formula  symmetry  method  CIELAB lightness L*  CIELAB a*  b* coordinate in CIELAB colour space  C*ab
Ca3ZnGa3Ge2  P-62m, No. 189  r2SCAN  84  -2  4  4
BaIrSn3  I4mm, No. 107  r2SCAN  76  2  2  3
Hf2Ir6B  Fm-3m  r2SCAN  75  -1  -1  1
Mg8Rh2Ga  C2/m, No. 12  r2SCAN  85  -1  2  2
CaCd2In  Cmcm, No. 63  r2SCAN  85  -1  -1  2
Hf4NbAl3  P4/mmm  r2SCAN  81  1  1  1
Hf3C2O  C2/m, No. 12  r2SCAN  74  6  27  28
ScMg2Ni  Cmcm, No. 63  r2SCAN  82  -4  2  5